When a (100) slab of GdOs2Si2 (gadolinium osmium silicide) (I4/mmm) (t_film = 6.2 Å) is calculated with HSE06 (remark: doubtful: it includes the strain energy of another functional's geometry), the surface formation energy is 2.6 J/m2. We ran r2SCAN on a (311) slab of CaTl3 intermetallic (Pm-3m) (t_film = 8.6 Å) (remark: doubtful: the cells may differ in a second way, such as a distortion that only some of them made, so their differences needn't come from the stated change) and found that its surface formation energy is 0.5 J/m2. We ran PET-OMAD-S (machine-learned potential) on a (10-10) slab of HfMoSi (hafnium molybdenum silicide) (P-62m) (t_film = 6.1 Å) and found that its surface formation energy is 2.6 J/m2. We ran r2SCAN on the (100) surface of Mg2C3 (Pnnm) (7.9 Å film) and found that its surface formation energy is 1.5 J/m2. We ran MACE-MPA-0 (machine-learned potential) on a (110) slab of Sr2AgBi intermetallic (Fm-3m) (t_film = 8.4 Å) and found that its surface formation energy is 0.5 J/m2. When a (10-10) slab of W2Fe3Si (tungsten iron silicide) (P63/mmc) (t_film = 12.2 Å) is calculated with r2SCAN (remark: doubtful), the surface formation energy is 3.2 J/m2. We ran PET-OMAD-S (machine-learned potential) on the (010) Ga3NAsSb surface (Cm) (t_film = 7.6 Å) and found that its surface formation energy is 0.4 J/m2. When a (0001) slab of TaZn3 intermetallic (P63/mmc) (t_film = 11.1 Å) is calculated with PET-MAD-S 1.6 (machine-learned potential), the surface formation energy is 1.8 J/m2. When the (100) surface of MgPt2Si2 (C2/m) (9.9 Å film) is calculated with HISS (remark: doubtful: it includes the strain energy of another functional's geometry), the surface formation energy is 1.5 J/m2. When a (010) slab of Pb2Sn2HgS5 (lead tin mercury sulfide) (Cm) (t_film = 8.3 Å) is calculated with PBEsol, the surface formation energy is 0.3 J/m2. When a (100) slab of In3Ga2Sn2 intermetallic (C2/m) (t_film = 5.1 Å) is calculated with HSE06 (remark: doubtful: it includes the strain energy of another functional's geometry), the surface formation energy is 0.4 J/m2. We ran HSE06 on the (010) Cd3ZnS3Te surface (Cm) (t_film = 6.2 Å) and found that its surface formation energy is 0.3 J/m2. We ran PET-OMat-S (machine-learned potential) on the (110) surface of Ti6C5 (C2/m) (4.4 Å film) and found that its surface formation energy is 2.6 J/m2. We ran HSE06 on the (110) surface of Sr2In3Bi2 (C2/m) (14.2 Å film) (remark: doubtful: it includes the strain energy of another functional's geometry) and found that its surface formation energy is 0.3 J/m2. We ran PBEsol on a (10-11) slab of LaV6Sn6 intermetallic (P6/mmm) (t_film = 12.7 Å) and found that its surface formation energy is 1.5 J/m2. We ran HSEsol on a (100) slab of Pt2Pd8Bi intermetallic (C2/m) (t_film = 13.8 Å) (remark: doubtful: it includes the strain energy of another functional's geometry) and found that its surface formation energy is 2.1 J/m2. We ran HSE06 on a (0001) slab of MnFe2Ni2 intermetallic (R-3m) (t_film = 12.0 Å) (remark: doubtful: it includes the strain energy of another functional's geometry) and found that its surface formation energy is 2.2 J/m2. We ran PET-OMat-S (machine-learned potential) on the (11-20) In3Al2N2P3 surface (R3m) (t_film = 3.8 Å) and found that its surface formation energy is 0.6 J/m2. We ran r2SCAN on a (010) slab of Pt3Cu2In intermetallic (Cmmm) (t_film = 12.1 Å) and found that its surface formation energy is 1.5 J/m2. We ran PBEsol on a (100) slab of ZnSb2 (zinc antimonide) (P43212) (t_film = 8.9 Å) and found that its surface formation energy is 0.5 J/m2. We ran PBEsol on a (001) slab of MnFe2 intermetallic (Fmmm) (t_film = 17.9 Å) and found that its surface formation energy is 2.9 J/m2. We ran r2SCAN+SOC on a (110) slab of MgLa2Zn intermetallic (P4/mmm) (t_film = 5.3 Å) (remark: doubtful: it includes the strain energy of another functional's geometry) and found that its surface formation energy is 0.8 J/m2. We ran HSE12s on the (100) surface of BaMgAg (P4/nmm) (11.7 Å film) (remark: doubtful: it includes the strain energy of another functional's geometry) and found that its surface formation energy is 0.5 J/m2. When a (110) slab of Mn4Co3Ni intermetallic (P4/mmm) (t_film = 4.0 Å) is calculated with PBEsol+SOC (remark: doubtful: it includes the strain energy of another functional's geometry), the surface formation energy is 2.8 J/m2. When a (100) slab of Fe2Pd3Ni intermetallic (C2/m) (t_film = 15.8 Å) is calculated with PBEsol, the surface formation energy is 2.1 J/m2. We ran r2SCAN on the (010) Ti3Ir2NiIn2Al surface (Amm2) (t_film = 12.6 Å) and found that its surface formation energy is 1.9 J/m2. When the (11-20) surface of LaAg2Zn (R-3m) (4.6 Å film) is calculated with PBEsol, the surface formation energy is 1.0 J/m2. We ran rMS-RPBEl on a (10-10) slab of Sc3Rh2In3 intermetallic (P-62m) (t_film = 19.2 Å) (remark: doubtful: it includes the strain energy of another functional's geometry) and found that its surface formation energy is 1.5 J/m2. When the (100) surface of CoPtNi2 (I4/mmm) (7.2 Å film) is calculated with PBEsol, the surface formation energy is 2.6 J/m2. When the (100) surface of Hf6MoAl (I4/mmm) (6.8 Å film) is calculated with MACE-MPA-0 (machine-learned potential), the surface formation energy is 1.8 J/m2. We ran r2SCAN+D3(BJ)-ATM on the (11-20) MgCdSeTe surface (R3m) (t_film = 4.4 Å) (remark: doubtful: it includes the strain energy of another functional's geometry) and found that its surface formation energy is 0.4 J/m2. When a (100) slab of AuSnBi2 intermetallic (Pmmn) (t_film = 7.8 Å) is calculated with PBEsol, the surface formation energy is 0.5 J/m2.